DFT results

crystal; space group; case; method; result
M-type lutetium tantalate; C2/c; aluminum on the tantalum site (Al(Ta)), 1-in-4 replacement; r2SCAN; "net spin moment of the cell 2 μB; largest spin moment on one atom 0.647 μB"
MgHf2Ga9; P4/mmm; neutral vacancy on the hafnium sublattice (V(Hf)), periodic cell with 24 atoms; PBEsol; "mean outward shift of the defect site's first shell of neighbours -0.083 Å; largest shift of a host atom 0.127 Å"
Sr3IrN3; P6_3/m; neutral vacancy on the strontium sublattice (V(Sr)), 28-atom host supercell, chemical potentials taken from the elemental phases; r2SCAN; formation energy 2.5 eV
NaLuO2; R-3m; (10-10) surface, 4.8 Å thick film; r2SCAN; surface energy 2.0 J/m²